First-principles data

Ag (Fm-3m), Si on Ag's site next to a vacancy of Ag, in the lowest form on its migration path; DFT (PBEsol) (remark: a rival form or path lies close; this method missed its lab check); lowest principal value of the elastic dipole (positive if it expands the crystal): -7.0 eV; middle principal value of the elastic dipole (positive if it expands the crystal): -5.8 eV; highest principal value of the elastic dipole (positive if it expands the crystal): -5.4 eV
In_Li defect at the (11$\bar{2}$0) 180° domain wall in R3c LiNbO$_3$, Y wall, defect charge +2 e, site (0.25, 0.25, 0.25) of the paraelectric rhombohedral parent cell, A$_{wall}$ = 82 Å² per defect; LDA on r2SCAN+rVV10 geometries (remark: not checked against measurements; uncorrected for its images' field, which can attract the wall); binding energy to the wall (positive if they attract): 0.008 eV; size of its energy difference between the two domains: 0.003 eV
CNH$_2$* dissociation to NH$_2$* + C* over the Si-terminated C54-TiSi$_2$(111) slab; harmonic transition-state theory on optB88-vdW//rev-vdW-DF2 (remark: the same calculation in rev-vdW-DF2 missed its lab check on barriers); log10 of the forward rate constant in s⁻¹ (200 °C): 8.6; log10 of the forward rate constant in s⁻¹ (300 °C): 9.4; log10 of the forward rate constant in s⁻¹ (400 °C): 10.0
dissociative electron capture by gaseous GeBr$_2$I to give GeBr$_2$ + I⁻; r2SCAN-D4//ωB97X-D3(BJ) (remark: not checked against measurements); thermochemical threshold energy at 0 K: -1.93 eV
single interstitial Zn atom in a-SiO$_2$, charge state +1, E$_F$ at midgap, averaged over the lowest-energy site of each cell; DFT (r2SCAN) (remark: not checked against measurements; a learned potential made the glass); solution energy (against bulk Zn): 2.14 eV; solution energy (against a free Zn atom): 0.67 eV
adsorbate-free Ir(111), Cl atom (in AlCl2; bonded to Al) of the adsorbed product of the step AlCl3 → AlCl2* + Cl*, adsorption density 0.98 nm⁻²; PBEsol ΔSCF on r2SCAN+rVV10 geometries (remark: its lab check passed, but had no case like this; the product may have lower forms); core-level Cl 2p3/2 binding energy (from the Fermi level, calibrated to one measured line): 198.32 eV
perovskite-structured SrHfO$_3$, (111) epilayer, in-plane strain +2%, space group P21/c, pseudocubic a ≤ b ≤ c, monodomain, strain clamped, T = 0 K; r2SCAN+rVV10 with its own Born charges and ε∞ (remark: not checked against measurements); static permittivity along a: 29.6; static permittivity along b: 29.6; static permittivity along c: 31.5
polar orthorhombic (Pca2_1) Hf$_{0.5}$Zr$_{0.5}$O$_2$, La on 6.25% of cation sites, Si on 3.12% of cation sites, compensating O vacancies on 1.56% of O sites, relaxed lattice parameters and positions (zero stress), one Zr$_{15}$Hf$_{14}$La$_2$SiO$_{63}$ SQS, no configurational averaging; DFT (r2SCAN); mean static permittivity (at fixed strain): 25.0; static permittivity along the long axis a (at fixed strain): 21.4; static permittivity along b (at fixed strain): 26.9; static permittivity along the polar axis c (at fixed strain): 26.7
adsorption system of PH$_3$ on hydroxylated HfO$_2$($\bar{1}$11) (monoclinic phase), 2.3 terminal and 2.3 bridging OH nm^-2, molecular adsorption, coverage 0.76 nm⁻²; RPBE-D3//r2SCAN+rVV10 (remark: not checked against measurements); adsorption energy (negative if bound): -0.66 eV
amorphous indium-gallium oxide (1:5 In:Ga), O atom (bonded to 1 In and 3 Ga; 3.89 Å from the defect) at interstitial H (charge +1; as a hydroxyl; nearest metals Ga at 2.4 Å, Ga at 2.6 Å, In at 2.7 Å, Ga at 2.9 Å and Ga at 3.6 Å); LAK on r2SCAN geometries (remark: such values missed their lab check; a learned potential made the glass); quadrupole coupling C_Q of ¹⁷O: -2.51 MHz
aqueous cleavage of the In-O bond of In(OH)2(H2O)-OGa(OH)2(H2O) (a cluster model of an oxide of In, Ga, Zn or Sn, such as IGZO or ITO) by HF2⁻, 3 added explicit waters, c(etchant) = 1 mol/L, via initial addition of the new group to the metal; ωB97M-V/C-PCM//B3LYP-D4 (remark: this method missed its lab check; includes the metal's uptake of water; the metal may hold too few waters; forms with a further bridge, which can be much lower, were left out); Gibbs energy of the product complex relative to the separated reactants (25 °C): -55.1 kJ/mol
Al(111) with 5.4 Cl per nm² on its terrace, etch step *AlCl + *Cl → AlCl2(g) (the Al is an adatom, and takes Cl from the terrace), 1.10 nm² cell; r2SCAN+rVV10 (remark: not checked against measurements; another form of the site takes a further ligand with no barrier); reaction energy (to the adsorbed products, before desorption): -0.49 eV
amorphous In-Ga-Zn oxide (In:Ga:Zn = 1:1:2), O atom (bonded to 1 Ga and 2 Zn; to 1 Ga and 3 Zn without the defect; 2.73 Å from the defect) at an O vacancy holding one H (charge +1; as H on metal; the missing O was bonded to 1 Ga and 2 Zn; nearest metals Zn at 1.7 Å, Zn at 1.8 Å, Ga at 2.6 Å, Zn at 3.1 Å and Ga at 3.2 Å); HSE06 on r2SCAN geometries (remark: such values missed their lab check; a learned potential made the glass); quadrupole coupling C_Q of ¹⁷O: -3.10 MHz
the gas-phase dissociation HfMe(OMe) → Hf(OMe) + CH3; PBE0-D3(BJ)//ωB97X-D3(BJ) (remark: not checked against measurements); bond dissociation energy at 0 K: 2.86 eV
O vacancy near the interface of a-SiO$_2$ on ML MoS$_2$, in a-SiO$_2$, 1.8 Å from interface 1, site bonded to 2 Si, E$_F$ at the monolayer MoS$_2$ VBM, referenced to molecular O$_2$; r2SCAN+rVV10 (remark: one site in one model; not converged with the cell's size; not checked against measurements); formation energy (charge +1): 6.37 eV
Si(100) (2×1) reconstructed surface with every dimer atom capped by one H, reaction Si-H* + HfCpCl3 → Si-HfCl3* + CpH (HfCpCl3 = trichloro(cyclopentadienyl)hafnium), surface cell area 1.18 nm²; rev-vdW-DF2//r2SCAN+rVV10 (remark: r2SCAN+rVV10 missed its lab check on barriers; the saddle may be that of another motion); activation barrier (from the adsorbed state): 1.88 eV; transition-state energy (relative to the separated reactants): 1.43 eV
gas-phase dissociative electron attachment e⁻ + Ru(PMe3) → Ru⁻ + PMe3; PBE0-D3(BJ)//ωB97X-D3(BJ) (remark: not checked against measurements; an atom's spin-orbit lowering may be too small); thermochemical threshold energy at 0 K: 0.70 eV
layered hexagonal (held flat) AlN with Zn on 4.17% of the cation sites and Ti on 4.17% of the cation sites, stress-free, one quasi-random Al44Zn2Ti2N48 cell; DFT (r2SCAN) (remark: not checked against measurements); energy relative to the wurtzite phase: 209.9 meV per formula unit
O vacancy near the monoclinic-HfO$_2$(001)/amorphous-SiO$_2$ interface, 0.6 Å from interface 2 in a-SiO$_2$, coordinated by 1 Hf and 1 Si; hybrid DFT (HSE06) (remark: one site in one model; this method missed its lab check); transition level above valence band of monoclinic HfO2 (0/-1): 5.28 eV; transition level below conduction band of monoclinic HfO2 (0/-1): 0.40 eV; transition level above valence band of amorphous SiO2 (0/-1): 5.89 eV; transition level below conduction band of amorphous SiO2 (0/-1): 1.58 eV
gas-phase reaction MoCl5 + cyclo[OSiH2OSiH2] → Mo(OSiH2OSiH2Cl)Cl4, second reactant: a molecular model of a siloxane ring of two Si; surface modeled: silica; ωB97X-D3(BJ); reaction entropy at 298 K and 1 bar: -148.7 J/(mol K); zero-point contribution to the reaction enthalpy: 3.9 kJ/mol
ZnSe (zinc selenide), Ti interstitial ($\mathrm{Ti_{i}}$); r2SCAN with HSE06 band edges (remark: a lower state may be missing; a further charge may be stable); lowest stable charge: 0.00 e
Cl-for-N substitution in a monoclinic ZrO$_2$(010) stack with TiN(001) electrodes on both sides and 5.5 extra O per nm², electrode surface layer at interface 1, local coordination 5×Ti, areal concentration 9.2×10¹³ cm⁻²; hybrid DFT (HSE06) (remark: one site in one model; includes a wider rearrangement of the stack; not checked against measurements); formation energy at the electrode's Fermi level (against Cl2 molecules and N2 molecules): 0.97 eV
reaction Rh(C2H4)2(Cp)* → Rh(C2H4)(Cp)* + C2H4* on Rh(111) precovered with 1.3 (Cp) per nm², supercell area of 1.57 nm²; RPBE//rev-vdW-DF2 (remark: the reactant is unbound in this method, so this means little); activation barrier from the adsorbed reactant: 0.91 eV
6-atom palladium nucleus on the clean TiN(100) surface, most stable isomer lying flat on the surface; r2SCAN+rVV10; shortest Pd-Pd distance within the cluster: 2.68 Å; shortest distance to a surface N atom: 2.10 Å; net Bader charge on the cluster: -1.56 e; net Hirshfeld spin moment on the cluster: 0.0 μB; adhesion energy against the free cluster frozen in this shape (positive if bound): 11.43 eV
the gas-phase protolysis TaCl5 + HI → TaCl4I + HCl; transition-state theory with Eckart tunneling on ωB97M-V//ωB97X-D3(BJ) (remark: this method missed its lab check on rates); log10 of the reaction probability per collision (100 °C, high-pressure limit): -8.4; log10 of the reaction probability per collision (200 °C, high-pressure limit): -7.4; log10 of the reaction probability per collision (300 °C, high-pressure limit): -6.7; log10 of the reaction probability per collision (400 °C, high-pressure limit): -6.2
polar orthorhombic (Pca21) Hf$_{0.5}$Zr$_{0.5}$O$_2$ with Ti on 6.25% of the cation sites, cell relaxed to zero stress, single Hf$_{15}$Zr$_{15}$Ti$_2$O$_{64}$ SQS, lowest-energy polarization inversion path found with no imposed uniformity, 32 f.u.; DFT (LDA) (remark: not checked against measurements); switching barrier: 50.6 meV per formula unit
amorphous Ga$_2$O$_3$ (a-Ga$_2$O$_3$), O atom (bonded to 3 Ga at 1.87 to 1.91 Å), melt-quench model no. 3, without defects; r2SCAN with semicore states (remark: such values missed their lab check; a learned potential made the glass); quadrupole coupling C_Q of ¹⁷O: 5.91 MHz
OH-terminated amorphous TiO$_2$ (4.1 OH nm⁻²), reaction O-H* + Ru(tmm)(CO)3 → O-Ru(CO)3(tmm·H)* (Ru(tmm)(CO)3 = tricarbonyl(trimethylenemethane)ruthenium) at a full inhibitor layer of ethanol (bound by EtOH + OH* → C2H5O* + H2O; 4.1 per nm²), less one molecule per cell,, surface cell area 1.46 nm²; optB88-vdW//r2SCAN+rVV10 (remark: not checked against measurements; one patch of a glass that a learned potential made); transition-state energy (relative to the separated reactants): 0.61 eV; activation barrier (from the adsorbed state): 1.41 eV; shift of the transition-state energy by the inhibitor (inhibited less uninhibited surface, each at its best site): 0.51 eV; reaction energy (from the separated reactants to the adsorbed products): -0.63 eV
low-density amorphous structure of InGaZnO$_4$ at 4.75 grams per cubic centimetre, O atom (bonded to 1 In and 3 Zn; 2.96 Å from the defect) at interstitial H (charge -1; as H on metal; nearest metals Zn at 1.7 Å, In at 1.8 Å, Zn at 2.9 Å, In at 3.2 Å and Ga at 3.3 Å); DFT (r2SCAN) (remark: not checked against measurements; a learned potential made the glass; usually not the lowest form at this charge; without the cell's charged background, about 0.2 eV higher per unit of positive charge; with the core hole its sign may differ); initial-state O 1s binding-energy shift (relative to its element's mean in the defect-free film): -0.15 eV; initial-state O 1s binding-energy shift (relative to the same atom without the defect): 0.15 eV
T-phase (P42/nmc) ZrO$_2$ (101) film with 6 layers of metal ions and vacuum on both sides, indexed on a 3.6 × 3.6 × 5.2 Å cell, 1×2 cell, bare, doped with 2 Y for Zr and 1 O vacancy per 91 Å² cell, dopants in the outermost cation layer; r2SCAN+rVV10 (remark: this method missed its lab check); segregation energy from the film's middle (negative if favorable): -0.880 eV per Y
an O vacancy holding one H in amorphous In2O3, charge +1, with H bonded to In at 1.90 Å, In at 1.92 Å, In at 2.37 Å, and 2.60 Å from the nearest O; DFT (r2SCAN) (remark: a learned potential made the glass; this method's wavenumbers just missed their lab check); highest harmonic wavenumber of H: 1541 cm-1; Bader charge of H: -0.48 e
an isolated pair of neutral K and Pb atoms, lowest electronic state found, relative to the separate atoms; scalar-relativistic CCSD(T) (remark: not checked against measurements; lacks spin-orbit coupling, which matters here); interaction energy (1.6 Å apart): 21.70 eV; interaction energy (1.8 Å apart): 10.97 eV; interaction energy (2 Å apart): 5.578 eV; interaction energy (2.2 Å apart): 2.634 eV; interaction energy (2.4 Å apart): 0.792 eV; interaction energy (2.6 Å apart): -0.261 eV